Calculated properties

Formula	Space group	System	Method	Result
RbKAu2SeS	Amm2	-	SCAN+rVV10	calculated Eg^dir 2.400 eV
CdLu₂SiO₆	R3̄, #148	-	LDA	calculated Eg^dir 3.596 eV
MgTiIrAl	F4̄3m, #216	(001) in-plane biaxial strain of +2.4%, no out-of-plane cell relaxation	HSE06	calculated Eg^dir 1.719 eV
ZnAlAsS	R3m, #160	(0001) in-plane biaxial strain of -3.6%, no out-of-plane cell relaxation	r2SCAN	calculated Eg^dir 1.925 eV
Sn2O3	P21/c	-1.5% biaxial strain in the (001) plane	MS0	calculated Eg^dir 1.653 eV
Ag₆AsPS₈	Pm, #6	-2.4% strain along [100], no Poisson relaxation	HSE06	calculated Eg^dir 1.887 eV; strain energy per atom 3.310 meV atom⁻¹; longitudinal stress in uniaxial tension (+) or compression (−) -1.940 GPa
Ga3P2As	P3m1	-	WC	calculated Eg^dir 1.055 eV
NaScBi₂O₆	R3, #146	-	LDA	calculated Eg^dir 0.827 eV
Cd₂SnO₄	Pbam, #55	+2.25% strain along [001], no Poisson relaxation	GW (G₀W₀@HSE06)	calculated Eg^dir 2.077 eV
Zr₃S₄Se₂	P3m1, #156	-	evGW0@PBEsol	calculated Eg^dir 2.174 eV
ordered Mg₀.₅Hg₀.₅O	R3̄m, #166	-	DD-RSH-CAM	calculated Eg^dir 4.846 eV
ZrPtS₃Te	P3m1, #156	(0001) in-plane biaxial strain of +1%, no out-of-plane cell relaxation	HSE06+D3(BJ)	calculated Eg^dir 0.855 eV; strain energy per atom 2.417 meV atom⁻¹; average in-plane normal stress (+ tensile, − compressive) 1.830 GPa